Calculated properties

MACE-MPA-0 (machine-learned potential) run on tetragonal Y2Ba3O6 (I4/mmm) finished: E_form = -3.1 eV per atom
rev-vdW-DF2 run on tetragonal SnIn4Cu3 (P4mm) (remark: doubtful: it includes the strain energy of another functional's geometry) finished: E_form = 0.1 eV per atom
DFT (PBE) run on spinel In2MgSe4 finished: E_form = -0.7 eV per atom
SCAN run on trigonal ordered Ga0.5Al0.5N (P3m1) (remark: doubtful: it includes the strain energy of another functional's geometry) finished: E_form = -1.1 eV per atom
vdW-DF2 run on hexagonal Pb2Ru3La (P6/mmm) (remark: doubtful: it includes the strain energy of another functional's geometry) finished: E_form = 0.5 eV per atom
PBE+U run on Gd2HgSi3 (P6/mmm) finished: E_form = -0.5 eV per atom
RPBE run on hexagonal TaGaC2 (P63mc) (remark: doubtful: it includes the strain energy of another functional's geometry) finished: E_form = 0.2 eV per atom
DFT (PBE) run on cubic InNiPtMn (F-43m) (remark: doubtful: it includes the strain energy of another functional's geometry) finished: E_form = -0.3 eV per atom
DFT-LDA run on trigonal ReWS3Se (P3m1) (remark: doubtful: it includes the strain energy of another functional's geometry) finished: E_form = -0.7 eV per atom
MACE-MPA-0 (machine-learned potential) run on orthorhombic Sn3HfO8 (C222) finished: E_form = -2.2 eV per atom
r2SCAN meta-GGA run on trigonal EuSiCO (P3m1) (remark: doubtful: it includes the strain energy of another functional's geometry) finished: E_form = -0.3 eV per atom
DFT (PBEsol) run on cubic Sc2CdO4 (Fd-3m) finished: E_form = -2.9 eV per atom
DFT (PBEsol) run on Ga2AlBP4 (Pm) finished: E_form = -0.3 eV per atom
DFT (PBEsol) run on In5PAsSb3 (R3m) finished: E_form = -0.1 eV per atom
MACE-MPA-0 (machine-learned potential) run on cubic CuPd2Mn (Fm-3m) finished: E_form = -0.2 eV per atom
SevenNet-l3i5 (machine-learned potential) run on MgCo6Ga6 (P6/mmm) finished: E_form = -0.3 eV per atom
DFT (PBEsol) run on LuCrGe2 (Cmcm) finished: E_form = -0.2 eV per atom
DFT-LDA run on orthorhombic Al4Cu3Ag3La2 (Amm2) (remark: doubtful: it includes the strain energy of another functional's geometry) finished: E_form = -0.3 eV per atom
revPBE run on tetragonal SnTiCaSrO6 (I-4) (remark: doubtful: it includes the strain energy of another functional's geometry) finished: E_form = -2.5 eV per atom
DFT (PBEsol) run on hexagonal SnO2 (P6222) finished: E_form = -1.3 eV per atom [experiment: SnO2 (rutile, P42/mnm): formation enthalpy -2.006 eV/atom]
PBE+D3(BJ) run on cubic In4CuZnO8 (F-43m) (remark: doubtful: it includes the strain energy of another functional's geometry) finished: E_form = -1.4 eV per atom
PET-OMat-S+D3(BJ) (machine-learned potential) run on Y2Sc3N5 (R-3m) finished: E_form = -2.0 eV per atom
DFT (PBEsol) run on cubic SnZrPb2O6 (Fm-3m) finished: E_form = -2.0 eV per atom
DFT (PBEsol) run on orthorhombic NiCo3Fe4 (Cmmm) (remark: doubtful: it includes the strain energy of another functional's geometry) finished: E_form = 0.0 eV per atom